Simulation summary

compound; symmetry; system; functional; result
Ga2Sb4N3As3; Pmm2; -; optB88-vdW; density of states within about 0.4 eV of the Fermi level 0.275 states/eV per atom
Zn2TiGe; C2/m; -; r²SCAN+D3(BJ)-ATM; density of states within about 0.4 eV of the Fermi level 0.330 states/eV per atom
InGa3As2N2; Pm; -; PBEsol; "density of states within about 0.4 eV of the Fermi level 0.114 states/eV per atom; highest zone-centre vibration of the computed cell 544.3 cm⁻¹; energy of mixing from InGa3As4 and InGa3N4 in the Pm structure 207.9 meV/atom"
Ru2CaGeAs; I4mm; -; LDA; density of states within about 0.4 eV of the Fermi level 0.487 states/eV per atom
Pt3SiGe; Cmcm; -; LAK; density of states within about 0.4 eV of the Fermi level 0.345 states/eV per atom
NbTi2Se6; R-3; -; r²SCAN+D3(BJ); "density of states within about 0.4 eV of the Fermi level 0.462 states/eV per atom; highest zone-centre vibration of the computed cell 314.6 cm⁻¹"
InAlMn2; P4/mmm; -; PBEsol; "density of states within about 0.4 eV of the Fermi level 0.609 states/eV per atom; spin polarisation near the Fermi level -38.63 %; highest zone-centre vibration of the computed cell 319.4 cm⁻¹; largest spin moment on one atom 2.620 μB; energy of mixing from MnAl and MnIn in the P4/mmm structure 59.02 meV/atom"
Sn2Ta2S7Se; P3m1; +0.75% uniaxial strain along [11-20]; r²SCAN+SOC; density of states within about 0.4 eV of the Fermi level 0.308 states/eV per atom
In2AsP; P4/mmm; -; PBEsol; "density of states within about 0.4 eV of the Fermi level 0.496 states/eV per atom; highest zone-centre vibration of the computed cell 219.3 cm⁻¹; energy of mixing from InP and InAs in the Fm-3m structure 12.63 meV/atom"
Ga6N2P2SbAs; P1; -; r²SCAN-L; density of states within about 0.4 eV of the Fermi level 0.051 states/eV per atom
CuAl; P21/m; -; r2SCAN; "density of states within about 0.4 eV of the Fermi level 0.251 states/eV per atom; Drude plasma energy (mean over directions) 8.178 eV; resistivity times mean free path, ρλ (mean over directions) 8.968 10⁻¹⁶ Ω m²"
Ga3Rh6ZrHf2; Immm; -; HSE06; "density of states within about 0.4 eV of the Fermi level 0.221 states/eV per atom; energy of mixing from HfRh2Ga and ZrRh2Ga in the I4/mmm structure -0.108 meV/atom"